surface reaction CH$_{2}$CCH* + O* ⟶ CHCCH* + OH* on the Mo(321) slab by rev-vdW-DF2 (remark: this method missed its lab check) => activation energy relative to the separately adsorbed reactants 1.54 eV